Simulation summary

Crystal & Method & Lowest Γ-point optical vibrational wavenumber [1/cm] \\
\hline
tetragonal GdNbO4 & r2SCAN meta-GGA & 100 \\